Calculated properties

r²SCAN+SOC run on SrMgPt2Sn [I-4m2, #119], neutral Mg on the Pt site (Mg_Pt), 25-atom simulation cell finished: density of states within about 0.4 eV of the Fermi energy = 0.455 states/eV per atom
MS-B86bl run on Sc2Pd8Te [P4/mmm, #123], Ta replacing Sc (Ta_Sc), 1 of 6 replaced finished: density of states within about 0.4 eV of the Fermi energy = 0.275 states/eV per atom
hybrid DFT (HSE06) run on Pd3Cu5 [Cmmm, #65], neutral Pd-site vacancy (V_Pd) (next to 8 Cu and 4 Pd), 32-atom simulation cell finished: density of states within about 0.4 eV of the Fermi energy = 0.230 states/eV per atom
DFT (PBEsol) run on La2AsTe [R3m, #160] finished: density of states within about 0.4 eV of the Fermi energy = 0.514 states/eV per atom
DFT (PBEsol) run on famatinite (Cu3SbS4), Ta replacing Cu (Ta_Cu) (site 1 of 2), 1 of 12 replaced finished: density of states within about 0.4 eV of the Fermi energy = 0.307 states/eV per atom
r²SCAN+SOC run on Ba2MgAu [R3m, #160], Pb replacing Mg (Pb_Mg), 1 of 7 replaced finished: density of states within about 0.4 eV of the Fermi energy = 0.895 states/eV per atom
MS-B86bl run on SrRh4Ga6 [P-6m2, #187] finished: density of states within about 0.4 eV of the Fermi energy = 0.415 states/eV per atom
DFT (PBEsol) run on Ti2Si2MoC5 [P3m1, #156], Pt replacing Ti (Pt_Ti) (site 1 of 2), 1 of 8 replaced finished: density of states within about 0.4 eV of the Fermi energy = 0.264 states/eV per atom
DFT-LDA run on PdNb2S6 [C2/m], neutral H interstitial, 27-atom cell finished: density of states within about 0.4 eV of the Fermi energy = 0.193 states/eV per atom
DFT (PBEsol) run on Mn4CrO8 [C2/m, #12], Co replacing Mn (Co_Mn) (site 2 of 3), 1 of 8 replaced (remark: not the ground state) finished: density of states within about 0.4 eV of the Fermi energy = 0.394 states/eV per atom, spin polarization near the Fermi level = 0.59 %, total magnetic moment per cell = 31.23 μB, highest spin magnetic moment among all atomic sites = 3.765 μB
DFT (r2SCAN) run on NbWS2Te2, P replacing S (P_S) (next to 2 Nb and 1 W) in a sheet, 1 of 12 replaced (remark: doubtful: the cells may differ in a second way, such as a distortion that only some of them made, so their differences needn't come from the stated change) finished: density of states within about 0.4 eV of the Fermi energy = 0.453 states/eV per atom
hybrid DFT (HSE06) run on Pd2AuIn [P4/mmm, #123], Zn replacing Au (Zn_Au), 1 of 8 replaced finished: density of states within about 0.4 eV of the Fermi energy = 0.195 states/eV per atom
DFT (r2SCAN) run on tetratitanium heptoxide (Ti4O7) [P-1, #2], vanadium replacing Ti (site 4 of 4), 1 of 16 replaced finished: density of states within about 0.4 eV of the Fermi energy = 0.447 states/eV per atom, spin polarization near the Fermi level = 56.39 %, highest spin magnetic moment among all atomic sites = 1.896 μB
HSEsol run on Ir2Rh7 [P-31m, #162], Fe replacing Ir (Fe_Ir), 1 of 6 replaced finished: density of states within about 0.4 eV of the Fermi energy = 0.869 states/eV per atom, spin polarization near the Fermi level = 5.73 %, total magnetic moment per cell = 3.649 μB, highest spin magnetic moment among all atomic sites = 3.730 μB
hybrid DFT (HSE06) run on Hf2Ti6C5 [Cm, #8], neutral Ti on the Hf site (Ti_Hf) (4-fold site), 26-atom simulation cell finished: density of states within about 0.4 eV of the Fermi energy = 0.350 states/eV per atom
r²SCAN+SOC run on YAg6Al4 [P-6m2, #187], neutral interstitial Ag (Ag_i), 33-atom simulation cell finished: density of states within about 0.4 eV of the Fermi energy = 0.274 states/eV per atom
DFT-LDA run on Ba2Bi [I4/mmm, #139], Sn replacing Bi (Sn_Bi), 25% Sn doping finished: density of states within about 0.4 eV of the Fermi energy = 0.570 states/eV per atom
DFT (PBEsol) run on Ti4AlC3 [P63/mmc], Hf substituting for Ti (3-fold site), 4.17% Hf finished: density of states within about 0.4 eV of the Fermi energy = 0.286 states/eV per atom
DFT (PBEsol) run on Mg4IrRhSn2 [P-6m2], Ni substituting for Rh, 1 in 4 finished: density of states within about 0.4 eV of the Fermi energy = 0.333 states/eV per atom
hybrid DFT (HSE06) run on Ti2TaB6 [P6/mmm, #191] finished: density of states within about 0.4 eV of the Fermi energy = 0.184 states/eV per atom
AM05+SOC run on Mg2Y4MnCrB2 [I4/mmm, #139] finished: density of states within about 0.4 eV of the Fermi energy = 0.802 states/eV per atom, highest spin magnetic moment among all atomic sites = 2.859 μB, magnitude of the largest atomic orbital magnetic moment = 0.025 μB
DFT (PBEsol) run on Ti7VC2N6 [P1, #1], neutral Ti-site vacancy (v_Ti) (site 7 of 7), 32-atom simulation cell finished: density of states within about 0.4 eV of the Fermi energy = 0.368 states/eV per atom
hybrid DFT (HSE06) run on NbPdGe [P-62m, #189], neutral Nb-site vacancy (V_Nb), 27-atom simulation cell finished: density of states within about 0.4 eV of the Fermi energy = 0.454 states/eV per atom
DFT (r2SCAN) run on PdSn6Bi2 [P31m, #157] finished: density of states within about 0.4 eV of the Fermi energy = 0.425 states/eV per atom
r²SCAN-L run on Hf2Mn3Ga [R-3m], neutral Ga-on-Hf antisite, 24-atom cell finished: density of states within about 0.4 eV of the Fermi energy = 0.983 states/eV per atom
vdW-DF run on Zr4CuN2 [P2_1/m, #11] finished: density of states within about 0.4 eV of the Fermi energy = 0.516 states/eV per atom
rev-vdW-DF2 run on Ta2Al [I4_1/amd, #141], W replacing Ta (W_Ta) (next to 6 Al and 6 Ta), 1 of 16 replaced finished: density of states within about 0.4 eV of the Fermi energy = 0.560 states/eV per atom
DFT (r2SCAN) run on Hf6CN [P-31c, #163], Ti replacing Hf (Ti_Hf), 1 of 24 replaced finished: density of states within about 0.4 eV of the Fermi energy = 0.676 states/eV per atom
hybrid DFT (HSE06) run on Y2Cu2Te [P-6m2, #187], Fe replacing Cu (Fe_Cu) (site 2 of 2), 1 of 12 replaced finished: density of states within about 0.4 eV of the Fermi energy = 0.507 states/eV per atom, spin polarization near the Fermi level = -0.77 %, total magnetic moment per cell = 0.138 μB, highest spin magnetic moment among all atomic sites = 2.949 μB
DFT (PBEsol) run on Ta5GaSi2 [I4/mcm, #140], neutral Ga-site vacancy (V_Ga), 32-atom simulation cell finished: density of states within about 0.4 eV of the Fermi energy = 0.448 states/eV per atom
r²SCAN+rVV10 run on FeMnAl2 [P4/mmm, #123] (remark: doubtful: it relaxed to a cell whose proportions differ from the given one's by over 8%) finished: density of states within about 0.4 eV of the Fermi energy = 0.649 states/eV per atom, spin polarization near the Fermi level = -50.42 %, highest spin magnetic moment among all atomic sites = 3.355 μB
hybrid DFT (HSE06) run on Ag2IrF6 [P-31m, #162], Co replacing Ag (Co_Ag), 1 of 6 replaced finished: density of states within about 0.4 eV of the Fermi energy = 0.149 states/eV per atom, spin polarization near the Fermi level = -100 %, total magnetic moment per cell = 5 μB, highest spin magnetic moment among all atomic sites = 2.759 μB